{"formula": "film of TiRh₃ on GaN(0001̄)", "xc": "r²SCAN with HSE06 band edges", "remark": "this method failed its lab check", "electron barrier height [eV]": 0.50, "hole barrier height [eV]": 2.65}
{"formula": "Si impurity on the Ga site at the Pt(001)/GaN(0001) interface", "case": "1.42×10¹⁴ per cm²", "xc": "DFT (r2SCAN)", "remark": "a nearly equal site gives another shift; the cell has a built-in field; a lone dopant may differ; an idealized interface; this method failed its lab check on Si and Ge", "electron Schottky barrier height [eV]": 0.85, "ΦBp [eV]": 1.50}
{"formula": "As(0001)/1L HfS₂", "xc": "r²SCAN+rVV10 with HSE06 band edges", "remark": "this method failed a lab check: a barrier's change between two contacts, against spectra", "electron barrier height [eV]": 0.241, "hole barrier height [eV]": 1.813}
{"formula": "amorphous Zr₀.₆Al₀.₄O₁.₈ on a Ge substrate", "xc": "r²SCAN with hybrid band edges", "remark": "a learned potential made the glass; this method failed its lab check", "conduction band offset Ec(Zr₀.₆Al₀.₄O₁.₈) − Ec(Ge) [eV]": 2.466, "valence band offset Ev(Ge) − Ev(Zr₀.₆Al₀.₄O₁.₈) [eV]": 2.996}
{"formula": "film of FeGe on diamond(001)", "xc": "r²SCAN with HSE06 band edges", "remark": "this method failed its lab check", "electron barrier height [eV]": 4.43, "hole barrier height [eV]": 0.86}
{"formula": "cubic LaPd₃(100)/cubic TbNiSb(100) contact", "xc": "r²SCAN+rVV10 with HSE06 band edges", "remark": "this method failed a lab check: a barrier's change between two metals on one substrate; 4f levels left out", "electron barrier height [eV]": 0.26, "hole barrier height [eV]": 0.19}
{"formula": "TiN(111)/GaN(101̄0) interface", "xc": "DFT (r2SCAN)", "remark": "an idealized interface; this method failed its lab check on Si and Ge", "electron Schottky barrier height [eV]": 0.66, "ΦBp [eV]": 1.69}
{"formula": "Mo(100)/1L WSSe (Se side down)", "xc": "r²SCAN+rVV10 with HSE06 band edges", "remark": "this method failed a lab check: a barrier's change between two contacts, against spectra", "electron barrier height [eV]": 0.791, "hole barrier height [eV]": 1.139}